Computed values

Crystal; System; Functional; Remark; Result
diamond (C); vacancy-S pair (V_C–S_C), charge -1, spin 1/2, about D3d symmetry, nucleus: C with 4 C at 1.53 to 1.55 Å, 4.08 Å from the atom with the most spin, mean of 12 alike; HSE06; -; "isotropic ¹³C hyperfine coupling a 4.29 MHz; axial ¹³C hyperfine coupling b (A∥ = a + 2b) 0.42 MHz; net spin on the atom (in its Voronoi cell) 0.003 electrons; net s spin on the atom (in its PAW sphere) 0.001 electrons; net p spin on the atom (in its PAW sphere) 0.002 electrons"
4H-CSi; Ca incorporated on the Si sublattice, 4H polytype, charge +1, spin 3/2, on the quasi-cubic site of Si, about Cs symmetry, nucleus: C with 4 Si at 1.87 to 1.90 Å, 2.79 Å from the atom with the most spin, mean of 3 alike; PBEsol on HSE06 geometries; "a state with opposed spins is lower; the ground state is unsure"; "isotropic ¹³C hyperfine coupling a 4.01 MHz; axial ¹³C hyperfine coupling b (A∥ = a + 2b) 2.01 MHz; net spin on the atom (in its Voronoi cell) 0.058 electrons"